DFT (r2SCAN) predicts that an O atom (bonded to 3 In and 1 Zn; to 4 In and 1 Zn without the defect; 2.93 Å from the defect) at interstitial H (charge -1; as a hydroxyl; nearest metals Zn at 2.4 Å, Zn at 2.5 Å, In at 2.7 Å, In at 2.7 Å and In at 3.5 Å) in amorphous In-Zn oxide (In:Zn = 5:1) (remark: not checked against measurements; a learned potential made the glass; it may ionize in a larger cell; metals trap two of the electrons, and in HSE06 such forms are almost never as stable as charge +1; includes a lasting rearrangement of the glass; without the cell's charged background, about 0.2 eV higher per unit of positive charge; with the core hole its sign may differ) has an initial-state O 1s binding energy relative to the average for oxygen in the defect-free film of -0.42 eV and an initial-state O 1s core-level binding energy shift relative to the same atom in the defect-free structure of -0.25 eV.
hybrid DFT (HSE06) predicts that a Mn-on-Ga substitution in GaN (in its lowest form at each charge) (remark: not checked against measurements) has a lowest diagonal component of the elastic dipole tensor in its principal axes, for charge state +1 and a Fermi level at the valence band edge (positive if it swells the crystal) of -4.3 eV, an elastic dipole P$_{mid}$ (intermediate eigenvalue, positive for outward expansion of the crystal), charge +1, E$_{F}$ = VBM of -0.8 eV and a largest principal value of the elastic dipole tensor in charge state +1 with the Fermi level at the VBM (positive for lattice expansion) of 4.5 eV.
scalar-relativistic ωB97M-V gives an isolated system of one neutral manganese atom and one neutral tantalum atom (lowest electronic state found, head-on collision, by centre-of-mass energy) (remark: not checked against measurements) a distance of closest approach r$_{0}$ at E = 300 eV of 0.835 Å, a distance of closest approach r$_{0}$ at E = 1000 eV of 0.631 Å and a distance of closest approach r$_{0}$ at E = 3000 eV of 0.4564 Å.
harmonic transition-state theory on RPBE//rev-vdW-DF2 gives CNH* → NH* + C* on Cu(111) a log10 k$_{f}$(200 °C) in s⁻¹ of -20.2, a log10 k$_{f}$(300 °C) in s⁻¹ of -14.8, a log10 k$_{f}$(400 °C) in s⁻¹ of -10.9 and a common logarithm of the rate constant of the back reaction in s⁻¹ per site, at 300 °C and unit coverages of 6.5.